DFT results

Within PET-MAD-S 1.6 (machine-learned potential), YLuH4S4Cl2 (space group Pm) is found to have a G_Hill of 12.38 GPa, a Hill-averaged Young's modulus of 31.30 GPa, a highest Γ-point phonon frequency of the simulation cell of 2730 cm-1, a ν_H of 0.264, a longitudinal wave velocity of the polycrystalline aggregate of 3.340 km/s and an aggregate shear-wave velocity V_S of 1.890 km/s.